Computed values

When an In atom (with a share of the trapped electrons; neighbours O at 2.14, 2.23, 2.23 and 2.54 Å; nearest metal Ga at 2.80 Å; 1.75 Å from the defect) at an O vacancy with one H 2.1 Å away (charge -1; as H on metal; the missing O was bonded to 2 In and 1 Ga; the metals nearest to the vacant site are Ga at 1.5 Å, In at 1.7 Å, In at 2.3 Å, Ga at 3.8 Å and In at 3.9 Å) in In-Ga-Zn oxide (amorphous, 2:1:1 metal atomic ratio) is calculated with r2SCAN ΔSCF (remark: not checked against measurements; a learned potential made the glass; metals trap two of the electrons, and in HSE06 such forms are almost never as stable as charge +1; without the cell's charged background, about 0.2 eV higher per unit of positive charge), the XPS chemical shift ΔEb of the In 3d level relative to its mean in the defect-free film is -0.19 eV.